| Compound | Space group | Case | Functional | Remark | Result | measured |
|---|---|---|---|---|---|---|
| tetragonal Al2Cu5Si | I4/mmm, tetragonal | - | MACE-MPA-0 (machine-learned potential) | - | Hill-averaged shear modulus GH 42.22 GPa; Young's modulus (Voigt–Reuss–Hill average) 114.2 GPa; C11 200.5 GPa; C12 79.98 GPa; C13 114.4 GPa; C33 147.9 GPa | - |
| Sr3MnN3 | Cmcm | neutral N interstitial, 28-atom cell | GGA-PBEsol | - | net μ_spin per cell 1 μB; maximum site-projected spin moment 1.321 μB | - |
| Ga5AlP4As2 | Cm | (010) surface, 17.5 Å film | PET-OMat-S (machine-learned potential) | - | surface formation energy 0.62 J m⁻² | - |
| rhombohedral RhKSe2(11-20) surface | R3m, rhombohedral | 9.6 Å thin film | WC | doubtful: the gap is so narrow that the bands may be crossed or inverted | computed band gap 0.08 eV | - |
| hexagonal NiVP | P-62m, hexagonal | iron on the nickel site (Fe_{Ni}), sublattice concentration 1/9 | MACE-MPA-0 (machine-learned potential) | - | ΔE_sub -0.09 eV | - |
| triclinic AgC2S2O6F6 | P-1, triclinic | isolated sheet, 2-layer | rVV10 | - | cleavage energy 0.16 J m⁻² | - |
| tetragonal Li2K2SeTe | P4mm, tetragonal | antimony on the tellurium site (SbTe), sublattice concentration 1/4 | r²SCAN | - | unit-cell edge length a 4.647 angstrom; lattice parameter c 7.605 angstrom; average bond length at the dopant site (4 nearest neighbors) 2.872 angstrom; ΔV/V (per-atom volumes) 0.624 % | - |
| orthorhombic BiSc5(010) surface | Cmmm, orthorhombic | 7.0 Å thin film | HSE | - | computed band gap 0.00 eV | - |
| tetragonal NiRh3 | I4/mmm, tetragonal | - | r²SCAN | - | density of states N(E) averaged over approximately EF ± 0.4 eV 1.205 states/eV per atom; spin polarisation near the Fermi level -16.22 %; maximum site-projected spin moment 0.934 μB | - |
| orthorhombic La5Ge2Te | Fmmm, orthorhombic | neutral tellurium self-interstitial (Te_{i}), calculated in a cell of 32 atoms | r²SCAN | - | density of states N(E) averaged over approximately EF ± 0.4 eV 0.820 states/eV per atom | - |
| Pd5In | R32 | neutral In vacancy, 24-atom cell, Pd-rich | r²SCAN+SOC | doubtful: it includes the strain energy of another functional's geometry | ΔEf 1.59 eV | - |
| chalcopyrite InCuTe2 | - | manganese on the indium site (MnIn), 25% Mn substitution | DD-RSH-CAM | doubtful: the moment doesn't fit the electron count, so bands are partly filled on this k-mesh | computed maximum bandgap in the neighbourhood of the Fermi energy 0.851 eV; computed HOMO-LUMO gap 0.000 eV; net μ_spin per cell 4.75 μB; maximum site-projected spin moment 4.686 μB | undoped InCuTe2 (chalcopyrite, I-42d): band gap = 1.01 eV |
| trigonal W3Ta3S6SbTe5 | P31m, trigonal | dopants close together | rVV10 | doubtful: the cells may differ in a second way, such as a distortion that only some of them made, so their differences needn't come from the stated change | pair binding energy (negative = bound) -0.363 eV | - |
| Ra2SrPo3 | P-3m1 | (10-10) surface, 8.7 Å film | HISS | doubtful: it includes the strain energy of another functional's geometry | surface formation energy 0.57 J m⁻² | - |
| trigonal ZnCdMgSe3 | P3m1, trigonal | - | r²SCAN | - | electron band mass 0.14 m_e | - |
| monoclinic Zn2Hg3MgS6 | Cm, monoclinic | neutral mercury antisite on the zinc site (HgZn) (site 2 of 2), relative to the pure elements, supercell of 36 atoms | PET-OMAD-S (machine-learned potential) | - | ΔEf 1.23 eV | - |